* orthorhombic (NO₂)₈BiSb₇F₄₈ in Immm: HSE06 theoretical energy band gap 5.25 eV